crystal & space group & case & functional & result \\
\hline
HoNi10Si2 & P4/nmm & - & DFT-r2SCAN & bulk modulus 189 GPa \\
BaSrCdBiSb & Cmc2_1 & 121Sb Mössbauer spectrum & r²SCAN+rVV10 & isomer shift against InSb (Sb) 0.89 mm/s; quadrupole coupling (Sb) 8.25 mm/s; field gradient Vzz (Sb) -18.8 ×10²¹ V/m²; field gradient's asymmetry (Sb) 0.62 \\
GaOF & P41212 & - & DFT-r2SCAN & distance to the next valence band 0.04 eV \\
HfTiCAs & P6_3mc & - & DFT-r2SCAN & unscreened plasma energy of free electrons 4.23 eV; least unscreened plasma energy over polarisations 3.12 eV; lowest plasmon 20.42 eV; sunlight absorbed by an opaque piece 51 %; daylight through a 10 nm film 28 %; width of hyperbolic range 0.14 eV \\
AcOsSi2 (actinium osmium silicide) & P2_1/m & - & DFT-r2SCAN & volume 20 Å³ per atom \\
Ba-Rh-Au compound Ba6RhAu2 & P2_1/c & - & DFT-r2SCAN & states at Fermi level with spin-orbit coupling 0.67 per eV per atom \\
cesium hexafluoroscandate & P2_1/c & - & DFT-r2SCAN & hole mass (at 9° from the normal to the ab plane) 17 m_e; hole mass (at 9° from a) 24 m_e; hole mass (along b) 24 m_e \\
Pb2Nb2O3(SeO3)4 & C2/c & - & DFT-r2SCAN & mean Bader charge (Pb) 1.52 e; mean Bader charge (Nb) 2.89 e; mean Bader charge (Se) 2.10 e; mean Bader charge (O) -1.15 e \\